Simulation summary

Crystal; System; Theory; Remark; Result
amorphous SiO2 with 1.4 free OH per nm²; "etch step (*O)SiF3 + HF(g) → *OH + SiF4(g) (HF breaking the last Si-O back bond; once the site has reacted with 2 HF), at the Si that starts bonded to F at 1.56, F at 1.57, F at 1.58 and O at 1.59 Å, whose 1.59 Å bond breaks, 1.45 nm² cell"; r2SCAN+rVV10; "not checked against measurements; one patch of a glass that a learned potential made; one site of one small amorphous model; the surface is metastable, as it has a lower form"; "adsorption energy before reaction (negative if bound) -0.59 eV; reaction energy (from the separated reactants to the separated products) 0.00 eV; reaction energy (from the separated reactants to the separated products, at the best site found) -0.12 eV; reaction energy (from the separated reactants to the adsorbed products, before desorption) -0.30 eV; desorption energy of the gaseous product 0.31 eV"
otherwise H-terminated Si(110); reaction SiH4(g) → SiH3* + H* (dissociative adsorption) at two top atoms that surface each other across a trough (bare Si and bare Si), cell cross-section 1.25 nm² parallel to the surface; r2SCAN+rVV10; not checked against measurements; "adsorption energy before reaction (negative if bound) -0.18 eV; reaction energy (from the separated reactants to the product) -2.36 eV"